Simulation summary

## 4H-carborundum, boron–magnesium complex (BSi–MgSi), 4H polytype, charge 0, spin 3/2, on the quasi-cubic site of Si and the quasi-cubic site of Si, about C1 symmetry, nucleus: C with 1 B at 1.67 Å, 2 Si at 1.88 to 1.89 Å and 1 Mg at 2.12 Å, with the most spin
HSE06 results
remark: the ground state is unsure
isotropic ¹³C hyperfine coupling a: 19.3 MHz
axial ¹³C hyperfine coupling b (A∥ = a + 2b): 16.9 MHz
net spin on the atom (in its Voronoi cell): 0.555 electrons
net s spin on the atom (in its PAW sphere): 0.018 electrons
net p spin on the atom (in its PAW sphere): 0.301 electrons

## cubic diamond (carbon), divacancy (VC–VC), charge -1, spin 1/2, about Cs symmetry, nucleus: C with 4 C at 1.53 to 1.55 Å, 3.88 Å from the atom with the most spin, mean of 2 alike
r²SCAN on HSE06 geometries results
remark: may be spin-contaminated; in a test radical the isotropic part was over 25% off the all-electron value
isotropic ¹³C hyperfine coupling a: -31.3 MHz
axial ¹³C hyperfine coupling b (A∥ = a + 2b): -4.18 MHz